Simulation summary

crystal & space group & case & theory & calculated energy band gap [eV] \\
\hline
Mg2Cd5Te7 & R3m & - & HSE12s & 1.9 \\
Sn2GeC5 & Amm2 & - & hybrid DFT (HSE06) & 0.6 \\
cubic MoCl$_3$ & No. 221 & at a pressure of 1.5 GPa & DFT (LDA) & 0.0 \\
Cd6S5Te & R3 & at 6 GPa & DFT (LDA) & 1.1 \\